When TiMoAlC (P-3m1) (+2% biaxial strain in the (0001) plane) is calculated with GGA-PBEsol, the lattice constant a is 3.081 Å, the lattice constant c is 13.27 Å, the density is 5.565 g/cm³, the mean distance to the nearest neighbour is 2.275 Å, the shortest distance from Ti to its first shell of neighbours is 2.107 Å and the longest distance from Ti to its first shell of neighbours is 2.107 Å.

We ran GGA-PBEsol on Pb2BiVO6 (P4/mmm) (at 4 GPa) (remark: not the ground state) and found that its lattice constant a is 4.115 Å, its lattice constant c is 8.042 Å, its density is 9.393 g/cm³, its mean distance to the nearest neighbour is 2.103 Å, its shortest distance from Bi to its first shell of neighbours is 2.058 Å and its longest distance from Bi to its first shell of neighbours is 2.229 Å.

We ran GGA-PBEsol on VNbO4 (Cmmm) ((010)-plane biaxial strain: +3%) and found that its lattice constant a is 6.768 Å, its lattice constant b is 6.573 Å, its lattice constant c is 3.040 Å, its density is 5.105 g/cm³, its mean distance to the nearest neighbour is 1.997 Å and its shortest distance from V to its first shell of neighbours is 1.974 Å.

We ran GGA-PBE on Ga-I (at 4 GPa) and found that its lattice constant a is 4.466 Å, its lattice constant b is 7.588 Å, its lattice constant c is 4.472 Å, its density is 6.112 g/cm³, its mean distance to the nearest neighbour is 2.474 Å and its shortest distance from Ga to its first shell of neighbours is 2.474 Å. Measurements on Ga (A11, Cmce) find a = 4.52 Å (293 K, on the paper's own axes). Measurements on Ga (orthorhombic, Cmce) at ambient pressure find a density of 5.903 g/cm³ (298 K).